Calculated properties

| formula | space group | case | method | remark | result |
|---|---|---|---|---|---|
| gas-phase dissociative electron attachment e⁻ + Zr(NH2)3(NMe2) → Zr(NH2)2(NMe2) + NH2⁻ | - | - | r²SCAN-D4//ωB97X-D3(BJ) | not checked against measurements | thermochemical threshold energy at 0 K 3.46 eV |
| diamond (100) surface, initially bare with (2×1) symmetric dimers, with 19.8 × 10¹⁴ F atoms/cm² adsorbed | - | surface unit cell of 1.01 nm² | r²SCAN+rVV10 | a rebuilt layer, which a real surface needn't reach; r2SCAN+rVV10's magnetism here may be an artefact; this coverage is unstable against its neighbours, or a lower structure was missed | mean Bader charge before the modification (lifted surface C bonded to 3 F of the added atoms) -0.04 e; mean Bader charge after the modification (lifted surface C bonded to 3 F of the added atoms) 1.99 e |
| the gas-phase dissociative electron attachment e⁻ + InMe3(NMe3) → InMe3⁻ + NMe3 | - | - | B2GP-PLYP-D3(BJ)//ωB97X-D3(BJ) | not checked against measurements | thermochemical threshold energy at 0 K 0.69 eV |
| Sn-doped orthorhombic Pbcn ZrO2 with 37.5% of cation sites doped | - | stress-free, Zr20Sn12O64 SQS supercell, one configuration | r²SCAN+rVV10 | not checked against measurements; the monoclinic phase is strongly distorted | energy relative to the monoclinic phase 9.3 meV per formula unit |
| amorphous SiOCN with 11% H (modelled as Si40O40N18C10H14) | - | reaction Si-N + HCl → Si-Cl + H-N of one molecule with one Si-N bond, at one 1.72 Å bond picked for a low transition state, with the attacked Si bonded to 1 O and 3 N, and the leaving N to 1 H and 2 Si at angles of 116° and 116° to the bond | r²SCAN on r²SCAN+rVV10 geometries | not checked against measurements; the glass is a bond-switching model | energy of the molecule beside the bond before it reacts (relative to the free gas and the empty glass) -0.29 eV |
| adsorbed CH3CN on Ni(111) | - | - | optB88-vdW//rev-vdW-DF2 | the same calculation in rev-vdW-DF2 missed its lab check on binding energies | harmonic free energy of adsorption at 10 Pa (200 °C) -0.23 eV; harmonic free energy of adsorption at 10 Pa (300 °C) 0.03 eV; harmonic free energy of adsorption at 10 Pa (400 °C) 0.28 eV |
| wurtzite ZnO with Li on 4.17% of the cation sites and In on 4.17% of the cation sites | - | stress-free, one quasi-random Zn44Li2In2O48 cell, uniform polarization reversal through the layered hexagonal structure | HSE06 on r²SCAN+rVV10 geometries | - | theoretical band gap (at the transition state) 2.5 eV |
| Ti-doped orthorhombic Pbcn HfO2 with 6.25% of cation sites doped | - | film constrained in plane to the (001) net of the polar phase, biaxially strained by -1%, own lowest-energy orientation, alloy modeled by one Hf30Ti2O64 SQS | PBEsol | not checked against measurements | energy relative to the polar Pca21 film 37.4 meV per formula unit |
| RP-type layered perovskite Ca2HfO4 | - | (001)-oriented film, -2% in-plane biaxial strain, Pbca phase, ideal RP cell axes, a ≤ b | LDA | not checked against measurements | lattice constant a 3.902 Å; lattice constant b 3.902 Å; lattice constant c 11.891 Å; volume per formula unit 90.54 Å³; mean bond angle at the anions that join octahedra 145.0 degrees |
| wurtzite gallium mononitride | P63mc | Pd_Ga, lowest-energy structure taken separately for each charge | DD-r²SCAN | not checked against measurements | relaxation volume (charge +1, Fermi level at the valence band top) 4.8 Å³; relaxation volume (charge +1, Fermi level at the conduction band bottom) 10.8 Å³; slope of the formation energy with tensile biaxial strain in the (001) plane (charge +1, Fermi level at the valence band top) -193 meV/%; slope of the formation energy with tensile strain under uniaxial stress along [100] (charge +1, Fermi level at the valence band top) -65 meV/% |
| an isolated pair of neutral Br and Nb atoms | - | lowest electronic state found, spin-unrestricted | scalar-relativistic ωB97M-V | unlike r2SCAN's | net number of unpaired spins (0.3 Å apart) 2; net number of unpaired spins (1.3 Å apart) 2; net number of unpaired spins (1.4 Å apart) 2; net number of unpaired spins (1.5 Å apart) 2; net number of unpaired spins (1.6 Å apart) 2; net number of unpaired spins (1.8 Å apart) 2 |
| Ru(0001), with a quarter layer of O in hcp hollows (2×2) | - | Cl atom (bonded to Mo, and to 2 Ru of the surface) of intact adsorbed MoCl5, coverage 0.99 per nm² | PBEsol ΔSCF on r²SCAN+rVV10 geometries | its lab check passed, but had no case like this; at best metastable, as a reacted form is lower | core-level Cl 2p3/2 binding energy (from the Fermi level, calibrated to one measured line) 198.88 eV |
| Ta(NH)F3 adsorbed on N-terminated ε-TaN(10-11) | - | - | rev-vdW-DF2 | - | shortest bond from adsorbate Ta to surface N 2.21 Å; shortest bond from adsorbate Ta to surface Ta 2.88 Å; shortest bond from adsorbate F to surface Ta 2.11 Å; shortest bond from adsorbate N to surface Ta 2.13 Å; longest Ta-F bond length within the adsorbate 2.08 Å; Ta-N bond length within the adsorbate 2.05 Å |
| amorphous In-Ga-Zn oxide (In:Ga:Zn = 1:3:6) | - | O atom (bonded to 1 Ga and 3 Zn; 2.92 Å from the defect) at an O vacancy holding two H (charge 0; as two H on metals; the missing O was bonded to 1 Ga and 3 Zn; nearest metals Zn at 2.0 Å, Zn at 2.1 Å, Ga at 2.6 Å, Zn at 2.8 Å and Zn at 3.3 Å) | r2SCAN | not checked against measurements; a learned potential made the glass; with the core hole its sign may differ | initial-state O 1s binding-energy shift (relative to its element's mean in the defect-free film) 0.11 eV; initial-state O 1s binding-energy shift (relative to the same atom without the defect) -0.03 eV |
| dinickel silicide | Pnma | migration of the O interstitial, at the energy maximum along the (001) in-plane migration path, 1 Si and 2 Ni around O | r2SCAN | - | vibrational energy ħω of O in the fixed host (lower of two modes across the path) 62 meV; vibrational energy ħω of O in the fixed host (higher of two modes across the path) 84 meV |
| 4H-SiC | P63mc | interstitial C, 4H polytype, charge +1, spin 1/2, about C1 symmetry, nucleus: C with 1 C at 1.31 Å and 2 Si at 1.83 to 1.84 Å, part of the defect, 1.31 Å from the atom with the most spin | PBEsol on HSE06 geometries | - | isotropic ¹³C hyperfine coupling a 2.02 MHz; axial ¹³C hyperfine coupling b (A∥ = a + 2b) 25.9 MHz; net spin on the atom (in its Voronoi cell) 0.236 electrons |
| SiGe:B (F-43m, [B] = 1.5×10²¹ cm⁻³, 6.25% of the Si sublattice) | - | ordered alloy, periodically repeated neutral dopants, lattice constants fixed at the undoped r2SCAN values, no SOC | r2SCAN | not checked against measurements | band velocity relative to the undoped band's (corrected for the array's band folding, at the Fermi surface) 1; spectral weight kept by the unfolded band (at the Fermi surface) 99 %; share of the band on B (at the Fermi surface) 3.4 %; share of the band on the replaced atom before doping (at the Fermi surface) 2.5 % |
| α-GeTe | R3m | Fe on Ge's site, with the pure elements as reservoirs | rev-vdW-DF2 with HSE06 band edges | not checked against measurements | formation energy with Fermi level in mid gap 1.22 eV; most stable charge with Fermi level in mid gap 0.00 e |
| a regular O atom near the interface of amorphous Al2O3 on amorphous In3GaZn2O8 | - | 1.1 Å into the amorphous In3GaZn2O8 from interface 1, total charge +1, reaction: O-H → H on another O, sought towards the channel's middle | r²SCAN + transition-state theory with a kT/h prefactor | one path at one site in one model; may include a change elsewhere in the stack; not checked against measurements | log10 of the zero-point-corrected forward rate per second (at 125 °C) -9.6; log10 of the zero-point-corrected forward rate per second (at 400 °C) -0.2; log10 of the zero-point-corrected reverse rate per second (at 125 °C) 8.4; log10 of the zero-point-corrected reverse rate per second (at 400 °C) 10.5 |
| clean W(110) | - | tetrakis(ethylmethylamido)hafnium adsorbed on a full inhibitor layer of trimethoxy(propyl)silane (bound by Si(nPr)(OMe)3 → SiC5H13O2* + CH2O* + ½ H2; 2.0 per nm²), 1.48 nm² surface unit cell | transition-state theory on r²SCAN+rVV10 | not checked against measurements; with estimated vibrations | Arrhenius activation energy of molecular desorption (250 °C) 0.88 eV; log10 of the prefactor of molecular desorption in s⁻¹ (250 °C) 20.4; log10 of the rate constant of molecular desorption in s⁻¹ (150 °C) 9.9; log10 of the rate constant of molecular desorption in s⁻¹ (250 °C) 11.9 |
| oxygen vacancy with incorporated hydrogen near the interface between amorphous Al2O3 and the amorphous InGaZnO4 beneath it | - | at a depth of 2.0 Å in amorphous Al2O3 from interface 1 | r2SCAN | one site in one model; a lower structure may be missing; the passivant doesn't stay bonded at the defect; includes a wider rearrangement of the stack; its depth differs with its charge; not checked against measurements | binding energy (positive if bound) relative to interstitial H 5.2 Å into the amorphous Al2O3 (Fermi level at the VBM of amorphous InGaZnO4) 1.56 eV; binding energy (positive if bound) relative to interstitial H 5.2 Å into the amorphous Al2O3 (Fermi level at the CBM of amorphous InGaZnO4) 1.56 eV |
| 2×1-reconstructed Si(001), otherwise Cl-terminated | - | reaction SiH2Cl2(g) → SiH2Cl* + Cl* (dissociative adsorption) at the two atoms of one dimer (bare Si and bare Si), surface cell area 2.36 nm² | RPBE//r²SCAN+rVV10 | not checked against measurements | adsorption energy before reaction (negative if bound) 0.06 eV; reaction energy (from the separated reactants to the product) -1.26 eV |
| a-Al2O3 slab with 7.2 surface OH per nm² | - | reaction O-H* + Ru(EtCp)2 → O-Ru(EtCp)* + EtCpH (Ru(EtCp)2 = bis(ethylcyclopentadienyl)ruthenium) at a full inhibitor layer of acetylacetone (enol) (bound by Hacac + OH* → C5H7O2* + H2O; 3.6 per nm²), cell footprint 1.11 nm², gas pressure set to 10 Pa | transition-state theory on HSE06-D3(BJ)//r²SCAN+rVV10 | not checked against measurements; crowded by its periodic images; from a constrained structure, not a true saddle; one patch of a glass that a learned potential made; the final products' energy is unknown; the slab has a lower form; with estimated vibrations | log10 of the net rate per site in s⁻¹, ignoring competing reactions (150 °C) -54.8; log10 of the net rate per site in s⁻¹, ignoring competing reactions (250 °C) -44.8; log10 of the net rate per site in s⁻¹, ignoring competing reactions (350 °C) -38.0 |
| low-density a-InGaZnO4 model with ρ = 5.53 g·cm⁻³ | - | O atom (bonded to 2 Ga and 1 Zn; 3.47 Å from the defect) at an O vacancy (charge +2; the missing O was bonded to 1 In and 3 Zn; nearest metals Zn at 2.1 Å, In at 2.2 Å, Zn at 2.7 Å, Zn at 2.8 Å and Ga at 3.3 Å) | r2SCAN | not checked against measurements; a learned potential made the glass; without the cell's charged background, about 0.2 eV higher per unit of positive charge; with the core hole its sign may differ | initial-state O 1s binding-energy shift (relative to its element's mean in the defect-free film) 0.12 eV; initial-state O 1s binding-energy shift (relative to the same atom without the defect) -0.25 eV |